* clean (0001) facet of α-phase Al2O3, ordered monolayer of the phosphonic acid C8H19O3P (R-PO(OH)2 → RPO3H* + H*, R = octyl, H* on a surface anion), 3.41 molecules/nm², 2 per cell: r2SCAN+rVV10 on rev-vdW-DF2 geometries (remark: this kind of calculation missed its lab check; such changes were mostly too negative; protons moved, so the layer isn't quite the equation's product; includes a rearrangement of the surface) change in work function on coating (the step in the vacuum level, with no band bending) 0.41 eV